RhV2Se4 (C2/m); DFT-r2SCAN; volume per atom: 18.7 Å³ per atom
GaCu3Ca2Ge4 (P-4m2); DFT-r2SCAN; Ge 4s electron count per atom (filled states): 1.5; occupied Ge 4s band center relative to the Fermi level: -8.72 eV; Ge 4p electron count per atom (filled states): 3.4; occupied Ge 4p band center relative to the Fermi level: -3.25 eV
C14 Ni3W2Si; DFT-r2SCAN; bare Drude plasma energy: 2.97 eV; minimum unscreened plasma energy over polarizations: 2.85 eV; position of the lowest plasmon resonance: 23.30 eV; total solar absorptance of an opaque surface: 40 %; visible transmittance T_vis at a film thickness of 10 nm: 18 %; spectral width of the indefinite-permittivity range: 0.00 eV
C20H18B2N2O12 (P-1); r2SCAN+rVV10 shifted to the HSE06 gap; refractive index n at 47° from [010] (λ = 589 nm): 1.48; refractive index at 589 nm at 22° to the c axis: 1.93; refractive index n for 589 nm light polarised in a different direction, also at 47° to [010]: 1.95